Simulation summary

According to PBEsol ΔSCF on r²SCAN geometries, a substitutional Ru impurity at the Al site in wurtzite AlN (charge +1, atom: Al with 4 N at 1.88 to 1.96 Å, 4.8 Å from the defect) (remark: such values missed their lab check, which had only other elements) has a core-level Al 2p binding-energy shift (relative to the perfect crystal) of 0.54 eV.
At the HSE06 level, H at an interstitial site in quartz (SiO2) (space group P3221) (charge 0, spin 1/2, about C2 symmetry, nucleus: Si with 4 O at 1.61 to 1.62 Å, 2.47 Å from the atom with the most spin, mean of 2 alike) (remark: this charge is never the stable one; the isotropic part lacks core polarization) shows a principal ²⁹Si hyperfine value (smallest in size) of 2.65 MHz, a principal ²⁹Si hyperfine value (middle in size) of 4.41 MHz and a principal ²⁹Si hyperfine value (largest in size) of 4.49 MHz.
According to r2SCAN, a Ga atom (bonded to 4 O; 2.96 Å from the defect) at an O vacancy holding one H (charge +1; as H on metal; the missing O was bonded to 2 Ga and 1 Zn; nearest metals Ga at 1.7 Å, Zn at 2.9 Å, Ga at 3.0 Å, Zn at 3.4 Å and Zn at 3.4 Å) in gallium zinc oxide (amorphous, 1 Ga per 2 Zn) (remark: such values missed their lab check; a learned potential made the glass) has a quadrupole coupling C_Q of ⁷¹Ga of 18.8 MHz and a field-gradient asymmetry η of 0.34.
At the r²SCAN-D4//ωB97X-D3(BJ) level, the gas-phase dissociative electron attachment e⁻ + n-C5H12 → CH3CH2CHCH2CH3⁻ + H (parent molecule: pentane) (remark: not checked against measurements) shows a thermochemical threshold energy at 0 K of 4.11 eV.
At the ωB97M-V//ωB97X-D3(BJ) level, the gas-phase dissociative ionization e⁻ + Ni(OMe)2 → Ni(OMe)⁺ + OCH3 + 2 e⁻ (remark: not checked against measurements) shows a thermochemical threshold energy at 0 K of 11.44 eV.
At the HSE06 + Boltzmann transport with a constant mean free path level, antiperovskite AlLa3C (crystal structure from r2SCAN) (remark: the same calculation in r2SCAN missed its lab check) shows an apparent carrier density from the size of the mean Hall coefficient at 295 K of 4.09 ×10²² cm⁻³ and a Hall mobility at 295 K per nm of mean free path of 0.369 cm²/(V s).
At the harmonic transition-state theory on optB88-vdW//rev-vdW-DF2 level, the *Ta(NH2)F4 + *H → *Ta(NH2)F3 + *HF step over N-terminated ε-phase TaN(10-11) (remark: the same calculation in rev-vdW-DF2 missed its lab check on barriers; a reactant or product has no intact minimum) shows a log10 of the forward rate constant in s⁻¹ (200 °C, per site at unit coverages) of -12.7, a log10 of the forward rate constant in s⁻¹ (300 °C, per site at unit coverages) of -8.1 and a log10 of the forward rate constant in s⁻¹ (400 °C, per site at unit coverages) of -4.9.
According to scalar-relativistic r²SCAN, an isolated neutral Rb–Ir atom pair (lowest state identified, negative values mean the iridium end is negative) has a dipole moment (0.8 Å apart) of 0.17 D, a dipole moment (0.9 Å apart) of -0.62 D, a dipole moment (1 Å apart) of -0.14 D, a dipole moment (1.1 Å apart) of 0.37 D, a dipole moment (1.2 Å apart) of 0.55 D and a dipole moment (1.3 Å apart) of 0.43 D.
At the optB88-vdW//rev-vdW-DF2 level, the reaction MoO2(acac)2* → MoO2(CH3C(O)CC(CH3)O)(acac)* + H* on Mo(110) (acac: acetylacetonate) (remark: the same calculation in rev-vdW-DF2 missed its lab check) shows an activation barrier from the adsorbed reactant of 0.68 eV and an energy of the transition state relative to the gas-phase reactant of -5.27 eV.
According to DD-PBE0, substitutional N at the O site in amorphous Ga2O3 (3-fold O site, pre-defect bonds to Ga of 1.83/1.93/1.95 Å) (remark: a learned potential made the glass; not checked against measurements, and a related check on crystals missed; a single hole may be bound too weakly; one site in one model) has a transition level below conduction band (+1/0) of 1.99 eV, a transition level below conduction band (0/-1) of 2.35 eV, a transition level above valence band (+1/0) of 2.97 eV and a transition level above valence band (0/-1) of 2.61 eV.
According to harmonic transition-state theory on rev-vdW-DF2, SiBrCl2(ads) → SiCl2(ads) + Br(ads) on Si-terminated TaSi2(10-12) (remark: this method missed its lab check on barriers) has a log10 of the forward rate constant in s⁻¹ (200 °C) of 11.0, a log10 of the forward rate constant in s⁻¹ (300 °C) of 11.3, a log10 of the forward rate constant in s⁻¹ (400 °C) of 11.5 and a log10 of the backward rate constant in s⁻¹ (300 °C, per site at unit coverages) of 8.6.
At the HSE06 level, Zn on Ga's site in InGaZnO4 (space group P2/m) (with its cations ordered, net spin 2 μB at charge +1 and 1 μB at charge 0, in a metastable form at charge +1) (remark: from an extrapolated curve; such values missed their lab check) shows a relaxation energy (charge +1, from the geometry of charge 0) of 0.60 eV and a Huang Rhys factor (charge +1, from the geometry of charge 0) of 20.